Calculated properties

formula, case, functional, remark, result
the gas-phase dissociation SiF3(OiPr) → SiF2(OiPr) + F, -, CCSD(T)//ωB97X-D3(BJ), not checked against measurements, bond dissociation energy (BDE) at 0 K 7.11 eV
the gas-phase dissociative ionization e⁻ + Ta(NH2)3 → Ta(NH2)2 + NH2⁺ + 2 e⁻, -, B2GP-PLYP-D3(BJ)//ωB97X-D3(BJ), not checked against measurements, thermochemical threshold at 0 K 15.41 eV
the reaction CoCp2(g) → Co(s) + 15/2 C(s) + 5/2 CH4(g), -, r2SCAN+rVV10//rev-vdW-DF2, "this method missed its lab check, putting depositions too far uphill", electronic reaction energy ΔE_r -5.12 eV; reaction Gibbs energy at 200 °C with all gaseous species at partial pressures of 1 bar -5.77 eV; reaction Gibbs energy at 300 °C with all gaseous species at partial pressures of 1 bar -5.90 eV; reaction Gibbs energy at 400 °C with all gaseous species at partial pressures of 1 bar -6.01 eV
a free-standing (111) film of 5 cation layers cut from polar orthorhombic (Pca21) HfO2, "polar axis c, with 4 × (O replaced by 2 F) on each face per 45 Å² cell", r2SCAN+rVV10, not checked against measurements, average M–O_3c bond length on the positive polar face 2.05 Å; average Bader charge of 3-fold coordinated O on the positive polar surface -1.25 e; average M–O_4c bond length on the positive polar face 2.19 Å; average Bader charge of 4-fold coordinated O on the positive polar surface -1.33 e